Simulation summary

orthorhombic Y₂PtCu [Amm2] by HSE -> average DOS within approximately ±0.2 eV of the Fermi level 0.517 states/eV per atom, Fermi-surface average of vF 5.145 10⁵ m/s
orthorhombic Cu₂IrAg [Pmmm], lattice fixed to that of Ru₂IrAg by HSE -> average DOS within approximately ±0.2 eV of the Fermi level 0.541 states/eV per atom, Fermi-surface average of vF 5.349 10⁵ m/s
rhombohedral CuAlTe₂ (copper aluminum ditelluride) [R3̄m] by DFT-LDA -> average DOS within approximately ±0.2 eV of the Fermi level 0.463 states/eV per atom, Fermi-surface average of vF 6.074 10⁵ m/s
orthorhombic Rh₃Pt [Cmmm] by GGA-PBEsol -> average DOS within approximately ±0.2 eV of the Fermi level 1.484 states/eV per atom, Fermi-surface average of vF 4.167 10⁵ m/s, unscreened plasma energy averaged over polarisation directions 8.940 eV, orientation-averaged ρλ product 3.538 10⁻¹⁶ Ω m², relative total energy (I4/mmm phase taken as zero) 13.41 meV atom⁻¹
L21 CeAu₂In by PBEsol+SOC (remark: doubtful: the average over energy may be far from the value at the Fermi level itself, and can even change the other way) -> average DOS within approximately ±0.2 eV of the Fermi level 1.589 states/eV per atom
orthorhombic Nb₃B₄ [Immm] by HSE -> average DOS within approximately ±0.2 eV of the Fermi level 0.249 states/eV per atom
orthorhombic GeTe (germanium telluride) [Cmcm] by HSE06+D3(BJ) -> average DOS within approximately ±0.2 eV of the Fermi level 0.111 states/eV per atom
tetragonal TaPt₃ [P4/mmm] by r²SCAN -> average DOS within approximately ±0.2 eV of the Fermi level 0.729 states/eV per atom, Fermi-surface average of vF 5.799 10⁵ m/s, unscreened plasma energy averaged over polarisation directions 6.986 eV, intraband plasma energy for polarisation parallel to the basal plane 7.968 eV, bare c-axis plasma frequency ωp,c 4.405 eV, orientation-averaged ρλ product 6.639 10⁻¹⁶ Ω m²
tetragonal Au₂Ni₃ [I4/mmm], under 3 GPa pressure by rVV10 -> average DOS within approximately ±0.2 eV of the Fermi level 1.176 states/eV per atom, spin polarization P close to the Fermi level -47.65 %, maximum site-projected spin moment 0.494 μB
cubic TiAu₃ [Pm3̄m] by GGA-PBEsol -> average DOS within approximately ±0.2 eV of the Fermi level 1.475 states/eV per atom, Fermi-surface average of vF 2.265 10⁵ m/s, spin polarization P close to the Fermi level 54.35 %, maximum site-projected spin moment 1.087 μB
monoclinic HfTa₃Rh₄ [Cm], (001)-plane biaxial strain: +0.8% by GGA-PBEsol -> average DOS within approximately ±0.2 eV of the Fermi level 0.800 states/eV per atom, strain-induced change in total energy 2.472 meV atom⁻¹, direction-averaged in-plane stress σip (positive for tension) 3.054 GPa
monoclinic Be₂Ge₂BiSb₃ [C2], lattice fixed to that of Be₂Si₂BiSb₃ by GGA-PBEsol -> average DOS within approximately ±0.2 eV of the Fermi level 0.045 states/eV per atom
tetragonal CaCu₂As₂ [I4/mmm] by GGA-PBEsol -> average DOS within approximately ±0.2 eV of the Fermi level 0.377 states/eV per atom, unscreened plasma energy averaged over polarisation directions 4.507 eV, intraband plasma energy for polarisation parallel to the basal plane 4.325 eV, bare c-axis plasma frequency ωp,c 4.850 eV, orientation-averaged ρλ product 14.77 10⁻¹⁶ Ω m², basal-plane resistivity scaling figure of merit (ρ0λ) 16.51 10⁻¹⁶ Ω m²
B19 WIr [Pmma], +1.5% biaxial strain in the (100) plane by MS1 -> average DOS within approximately ±0.2 eV of the Fermi level 0.611 states/eV per atom, Fermi-surface average of vF 5.665 10⁵ m/s, strain-induced change in total energy 14.51 meV atom⁻¹, direction-averaged in-plane stress σip (positive for tension) 10.36 GPa
rhombohedral BaCu₂Ga [R3̄m] by MS-B86bl -> average DOS within approximately ±0.2 eV of the Fermi level 0.496 states/eV per atom, Fermi-surface average of vF 5.867 10⁵ m/s
tetragonal TiPtAg [I4mm] by HSE12s -> average DOS within approximately ±0.2 eV of the Fermi level 0.308 states/eV per atom, Fermi-surface average of vF 5.372 10⁵ m/s, isotropic shear modulus μ (Hill approximation) 62.97 GPa, VRH Young's modulus 166.9 GPa, single-crystal elastic constant C11 223.3 GPa, single-crystal elastic constant C12 179.0 GPa
tetragonal Ti₂As [P4/nmm], lattice fixed to that of Sc₂As by HSE -> average DOS within approximately ±0.2 eV of the Fermi level 0.791 states/eV per atom
L12 FePd3 [Pm-3m], at 2.5 GPa by MS-PBEl -> average DOS within approximately ±0.2 eV of the Fermi level 0.702 states/eV per atom, Fermi-surface average of vF 3.740 10⁵ m/s, spin polarization P close to the Fermi level -42.71 %, maximum site-projected spin moment 3.434 μB; vs expt.: FePd3 (Cu3Au type, Pm-3m) at ambient pressure: ordered moment = 2.73 μB (for Fe, 300 K, neutron diffraction and magnetization)
Ag4CdN2 [R-3m] by rMS-RPBEl -> average DOS within approximately ±0.2 eV of the Fermi level 0.302 states/eV per atom
monoclinic SnPbGe₃Si₃ [Pm], +2% biaxial strain in (001), no Poisson relaxation by PBEsol+SOC -> average DOS within approximately ±0.2 eV of the Fermi level 0.073 states/eV per atom
cubic InGa₂ [Fd3̄m], lattice fixed to that of MgGa₂ by GGA-PBEsol -> average DOS within approximately ±0.2 eV of the Fermi level 0.391 states/eV per atom
tetragonal CaFe₂Si₂ [I4/mmm], uniaxially strained by +1% along [100] by TPSS -> average DOS within approximately ±0.2 eV of the Fermi level 0.719 states/eV per atom, spin polarization P close to the Fermi level -39.90 %, maximum site-projected spin moment 1.637 μB
ScCdNi4 [F-43m], on the lattice of ScMnNi4 by AM05 -> average DOS within approximately ±0.2 eV of the Fermi level 0.682 states/eV per atom
Ta6CN2 [P312] by GGA-PBEsol -> average DOS within approximately ±0.2 eV of the Fermi level 0.296 states/eV per atom, isotropic shear modulus μ (Hill approximation) 163.2 GPa, VRH Young's modulus 414.3 GPa, single-crystal elastic constant C11 508.4 GPa, single-crystal elastic constant C12 183.2 GPa, single-crystal elastic constant C13 196.8 GPa
tetragonal RhCoP [P4/nmm] by GGA-PBEsol -> average DOS within approximately ±0.2 eV of the Fermi level 0.776 states/eV per atom, isotropic shear modulus μ (Hill approximation) 93.68 GPa, VRH Young's modulus 251.0 GPa, single-crystal elastic constant C11 350.7 GPa, single-crystal elastic constant C12 189.5 GPa, single-crystal elastic constant C13 200.9 GPa
tetragonal Ga₂At₃ [I4₁/amd] by PBEsol+SOC (remark: doubtful) -> average DOS within approximately ±0.2 eV of the Fermi level 0.190 states/eV per atom
rhombohedral Ag₅Mg [R32] by HSE03 -> average DOS within approximately ±0.2 eV of the Fermi level 0.248 states/eV per atom
rhombohedral EuNi₃ [R3̄m] by r²SCAN -> average DOS within approximately ±0.2 eV of the Fermi level 2.210 states/eV per atom, Fermi-surface average of vF 1.234 10⁵ m/s, spin polarization P close to the Fermi level 79.90 %, isotropic shear modulus μ (Hill approximation) 37.32 GPa, VRH Young's modulus 97.19 GPa, single-crystal elastic constant C11 199.4 GPa
Mg3HgO4 [Pmm2] by rSCAN -> average DOS within approximately ±0.2 eV of the Fermi level 0.015 states/eV per atom
MgRhSi [P-62m], on the lattice of MgRhGa by r²SCAN -> average DOS within approximately ±0.2 eV of the Fermi level 0.388 states/eV per atom
Be4ZrTi [Immm], +1% biaxial strain in the (001) plane, other dimensions held by HSE -> average DOS within approximately ±0.2 eV of the Fermi level 0.385 states/eV per atom, strain-induced change in total energy 2.479 meV atom⁻¹, direction-averaged in-plane stress σip (positive for tension) 3.123 GPa
cubic HfFe₄Pd [F4̄3m], +6.75% [110]/[001] shear strain by GGA-PBEsol -> average DOS within approximately ±0.2 eV of the Fermi level 1.002 states/eV per atom, spin polarization P close to the Fermi level -22.52 %, maximum site-projected spin moment 2.041 μB, strain-induced change in total energy 20.18 meV atom⁻¹, shear stress σs 7.518 GPa